Crystal  Symmetry  Case  Method  Remark  Result
SnZnMn6  No. 6  at 8 gigapascals  HISS  doubtful: the cells may be in different spin or electronic states, so their differences needn't come from the stated change  average DOS within approximately ±0.2 eV of the Fermi level 0.303 states/eV per atom; highest spin moment of any atom 3.922 Bohr magnetons
CuCo3  No. 187  -  WC  -  average DOS within approximately ±0.2 eV of the Fermi level 0.982 states/eV per atom; average band velocity magnitude at E_F 2.762 10⁵ m/s; electron spin polarization in an energy window around E_F -64.30 %; highest spin moment of any atom 1.611 Bohr magnetons
Ru7Ir  No. 225  -  DFT (LDA)  -  average DOS within approximately ±0.2 eV of the Fermi level 0.994 states/eV per atom
Al3WCo2  No. 115  -  SCAN  -  average DOS within approximately ±0.2 eV of the Fermi level 0.897 states/eV per atom
Pd5Ti3  No. 123  -2.4% [100] uniaxial strain  MS2  -  average DOS within approximately ±0.2 eV of the Fermi level 0.645 states/eV per atom
Ni4Fe3Hf2  No. 12  -  DFT-PBEsol  -  average DOS within approximately ±0.2 eV of the Fermi level 1.028 states/eV per atom; electron spin polarization in an energy window around E_F -14.10 %; highest spin moment of any atom 1.493 Bohr magnetons
TiWSi2  No. 31  -  DFT-PBEsol  -  average DOS within approximately ±0.2 eV of the Fermi level 0.487 states/eV per atom
LaCdAg3Si2  Amm2  on the lattice of LaCuAg3Si2  vdW-DF-C09  doubtful: the k-mesh, or the interpolation on it, may be too coarse  average DOS within approximately ±0.2 eV of the Fermi level 0.311 states/eV per atom
hcp Al  P63/mmc  +3.6% shear strain between [0001] and [11-20]  HSEsol  -  average DOS within approximately ±0.2 eV of the Fermi level 0.357 states/eV per atom; average band velocity magnitude at E_F 16.34 10⁵ m/s
Al3Co2RhHf3  No. 189  -  DFT-r2SCAN  -  average DOS within approximately ±0.2 eV of the Fermi level 0.581 states/eV per atom; G_H 59.25 GPa; Hill-averaged Young's modulus 158.6 GPa; elastic stiffness coefficient c11 243.7 GPa; elastic stiffness coefficient c12 104.2 GPa; elastic stiffness coefficient c13 150.4 GPa
Lu4CO3  Cmmm  -  DFT-PBEsol  -  average DOS within approximately ±0.2 eV of the Fermi level 0.256 states/eV per atom
Hf2La4O  No. 139  -  DFT-r2SCAN  -  average DOS within approximately ±0.2 eV of the Fermi level 0.963 states/eV per atom
NpOSe  No. 129  +0.8% [100] uniaxial strain  DFT-PBEsol  doubtful  average DOS within approximately ±0.2 eV of the Fermi level 2.018 states/eV per atom; electron spin polarization in an energy window around E_F 99.68 %
Ti2ZrSi2  No. 127  -3% [001] uniaxial strain  r2SCAN+rVV10  -  average DOS within approximately ±0.2 eV of the Fermi level 0.722 states/eV per atom
AuRbCsBr4  No. 47  -  DFT-PBEsol  -  average DOS within approximately ±0.2 eV of the Fermi level 0.388 states/eV per atom
Al2CuAu6  No. 12  +3.6% isotropic strain within the (001) plane  DFT-r2SCAN  -  average DOS within approximately ±0.2 eV of the Fermi level 0.288 states/eV per atom
In6BaSi2  No. 123  -  HSE03+SOC  -  average DOS within approximately ±0.2 eV of the Fermi level 0.453 states/eV per atom
Nb  Im-3m  -  TPSS  -  average DOS within approximately ±0.2 eV of the Fermi level 1.536 states/eV per atom; average band velocity magnitude at E_F 5.562 10⁵ m/s
Cs3O4F  I4/mmm  -  DFT-PBEsol  -  average DOS within approximately ±0.2 eV of the Fermi level 1.479 states/eV per atom
IrRe3  No. 221  -2% isotropic strain within the (001) plane  MN12-L  -  average DOS within approximately ±0.2 eV of the Fermi level 0.677 states/eV per atom; average band velocity magnitude at E_F 5.835 10⁵ m/s
SnMn  No. 12  -  DFT-HSE06  -  average DOS within approximately ±0.2 eV of the Fermi level 0.397 states/eV per atom; electron spin polarization in an energy window around E_F -17.12 %; highest spin moment of any atom 4.367 Bohr magnetons
Zn2WZr5  No. 139  -3% isotropic strain within the (110) plane  DFT-HSE06  -  average DOS within approximately ±0.2 eV of the Fermi level 0.830 states/eV per atom
MgPt5P  P4/mmm  -  DFT-PBEsol  -  average DOS within approximately ±0.2 eV of the Fermi level 0.429 states/eV per atom
1T-HfTe2  P-3m1  +2.25% shear strain between [1-100] and [11-20]  LDA (VWN)  -  average DOS within approximately ±0.2 eV of the Fermi level 0.284 states/eV per atom; average band velocity magnitude at E_F 4.308 10⁵ m/s
Mn2Co3Ge  P-3m1  at 6 GPa  DFT-r2SCAN  -  average DOS within approximately ±0.2 eV of the Fermi level 0.331 states/eV per atom; electron spin polarization in an energy window around E_F 85.92 %; G_H 124.7 GPa; Hill-averaged Young's modulus 318.7 GPa; elastic stiffness coefficient c11 440.2 GPa; elastic stiffness coefficient c12 157.0 GPa
Ti2GeAs3  No. 115  -  DFT-PBEsol  -  average DOS within approximately ±0.2 eV of the Fermi level 0.346 states/eV per atom
SnY3Mg2  No. 164  -1.2% isotropic strain within the (0001) plane  MGGAC  -  average DOS within approximately ±0.2 eV of the Fermi level 0.467 states/eV per atom
CmPt2  No. 227  -  DFT-HSE06  -  average DOS within approximately ±0.2 eV of the Fermi level 0.331 states/eV per atom; electron spin polarization in an energy window around E_F 26.07 %; highest spin moment of any atom 6.956 Bohr magnetons
Ni2Rh7  No. 162  -  DFT-PBEsol  -  average DOS within approximately ±0.2 eV of the Fermi level 1.672 states/eV per atom; electron spin polarization in an energy window around E_F 0.49 %; G_H 144.4 GPa; Hill-averaged Young's modulus 369.1 GPa; elastic stiffness coefficient c11 498.1 GPa; elastic stiffness coefficient c12 190.3 GPa
Mn6CoAl  P4/mmm  -  mBEEF  doubtful  average DOS within approximately ±0.2 eV of the Fermi level 0.724 states/eV per atom; electron spin polarization in an energy window around E_F -38.42 %; highest spin moment of any atom 3.001 Bohr magnetons
ordered Ba0.5Sr0.5MgIn3  No. 21  (001) plane strained biaxially by -4.5%, remaining dimensions unchanged  AM05  -  average DOS within approximately ±0.2 eV of the Fermi level 0.305 states/eV per atom
Al3Rh2Ru  No. 123  -  DFT-PBEsol  -  average DOS within approximately ±0.2 eV of the Fermi level 0.275 states/eV per atom